When Sn5Se5S in #12 is calculated with r²SCAN+SOC, the theoretical bandgap is 0.0 eV. When the point defect P_Se in Cd2HgS2Se in #44 (1 out of 5) is calculated with r²SCAN-L (remark: doubtful: the moment doesn't fit the electron count, so bands are partly filled on this k-mesh), the total magnetic moment per cell is 0.852 μB and the largest atomic spin magnetic moment is 0.126 μB. We ran PBEsol on the point defect In_Si (next to 4 Ir and 1 Si) in La2Ir3RhSi4 in #21 (1 out of 12) and found that its density of states within about 0.4 eV of the Fermi energy is 0.442 states/eV per atom. When a (110)-oriented surface of VPd2Cu in #123 (9.6 Å thick film) is calculated with vdW-DF3-opt1, the surface energy σ is 2.1 J/m2. We ran PET-OMat-S (machine-learned potential) on CrIr2 in P-62m (remark: without LO-TO splitting) and found that its highest optical phonon frequency at Γ is 323 cm-1. We ran PBEsol on Al substituting for Ge in Ti5Ge3 in P63/mcm (1 in 12) and found that its density of states within about 0.4 eV of the Fermi energy is 0.735 states/eV per atom. We ran r²SCAN+rVV10 on the (101) surface of Mg4Sc5Rh in P4/mmm (9.6 Å film) and found that its surface energy σ is 1.4 J/m2. When Ni substituting for Co in Mn2CoB2 in Cmmm (1 in 6) is calculated with HSE06, the density of states within about 0.4 eV of the Fermi energy is 0.202 states/eV per atom, the DOS spin polarization near EF is 30.27 %, the total magnetic moment per cell is 49 μB and the largest atomic spin magnetic moment is 3.542 μB. When the neutral point defect V_Cu in MgCu2In in #194 (32 atoms per supercell) is calculated with r²SCAN+SOC, the density of states within about 0.4 eV of the Fermi energy is 0.305 states/eV per atom. When the point defect P_Se in Rh3Bi2Se2 in #12 (1 out of 8) is calculated with PET-OMat-S (machine-learned potential), the energy of substitution is 0.2 eV. When the point defect Au_Zn in Mg4NiZn in #69 (1 out of 4) is calculated with HSE06, the density of states within about 0.4 eV of the Fermi energy is 0.330 states/eV per atom. We ran HSE06 on a (010)-oriented surface of Sr2LuNbO6 double perovskite (8.7 Å thick film) and found that its theoretical bandgap is 4.5 eV. When a (100)-oriented surface of CaLa2As2 in #127 (12.0 Å thick film) is calculated with r²SCAN, the surface energy σ is 1.3 J/m2. We ran HISS on a (001)-oriented surface of Sc5TiIn6 in #71 (13.3 Å thick film) (remark: doubtful: it includes the strain energy of another functional's geometry) and found that its surface energy σ is 1.1 J/m2. When a (110)-oriented surface of ZrTiPdIn in #99 (10.6 Å thick film) is calculated with HSE06, the work function Φ is 4.0 eV. When the neutral point defect V_F in AsOF in #33 (24 atoms per supercell) is calculated with B3PW91 (remark: doubtful), the theoretical width of the largest electronic gap close to EF is 2.737 eV.